Simulation summary

Compound & Symmetry & Method & Result \\
\hline
CuTi$_{3}$Sn$_{2}$P$_{6}$O$_{24}$ & P1, No. 1 & r2SCAN+U shifted to the HSE06 gap & n(0) 1.78; ε$_{∞}$ 3.19; refractive index n (λ = 589 nm) 1.81; birefringence in the long-wavelength limit 0.030; birefringence at 589 nm 0.032; Abbe's number 37 \\
HgGe$_{2}$S$_{4}$ & I4/m, No. 87 & r2SCAN+rVV10 shifted to the HSE06 gap & n(0) 2.32; ε$_{∞}$ 5.40; refractive index n (λ = 589 nm) 2.53; birefringence in the long-wavelength limit 0.214; birefringence at 589 nm 0.382; direct absorption onset at α = 1 μm⁻¹ 2.10 eV \\